Calculated properties

GGA-PBEsol run on Li2CrBr5 [Cm] finished: V/N = 25.9 Å^3/atom
GGA-PBEsol run on HfZr₂N [Cmc2₁], biaxial ε∥ = -1.5%, (010) plane finished: computed energy gap = 0.00 eV
r2SCAN+D3(BJ) run on HfVPt₂Se₈ [P2/m], alternating spin-up and spin-down (010) planes finished: ρ = 7.812 g/cm³, mean nearest-neighbor separation = 2.537 Å
GGA-PBEsol run on Zn₇Ni [Fm3̄m] (remark: without LO-TO splitting) finished: ω_max(Γ) = 235 cm^-1
r2SCAN+D3(BJ) run on SnPt2S3Se3 [P3m1] finished: V/N = 21.5 Å^3/atom
HSE03 run on PtMn [P4/mmm], +1% biaxial strain in the (100) plane (remark: doubtful: the run may have ended in a false, metastable or unconverged electronic or spin state) finished: D(E) averaged from about 0.4 eV below to about 0.4 eV above EF = 0.288 states/eV per atom
r²SCAN run on BaSrMgLaTe₄ [P2/m] finished: enthalpy of formation = -1.68 eV atom⁻¹
DD-r2SCANH run on CdBe₇S₅Se₃ [P3m1] finished: photon energy at which the absorption coefficient reaches 10 μm⁻¹ = 5.539 eV, optical reflectivity at a wavelength of 589 nm = 15.37 %, refractive index at a wavelength of 589 nm = 2.290, imaginary refractive index (589 nm) = 0.000, refractive index at a wavelength of 193 nm = 3.274, imaginary refractive index (193 nm) = 0.358
GGA-PBEsol run on BaLiBi [P63/mmc], +1.8% shear strain between [0001] and [1-100] finished: computed energy gap = 0.39 eV
rev-vdW-DF2 run on CoPS3 [C2/m] finished: V/N = 17.3 Å^3/atom
HSE run on PbGeSeO₆ [P312], +0.75% uniaxial strain parallel to [0001] finished: computed energy gap = 3.44 eV
GGA-PBEsol run on La5AgS8 [I-4], +0.8% biaxial strain in the (100) plane (remark: doubtful) finished: harmonic mean of the directional hole effective masses = 1.082 m₀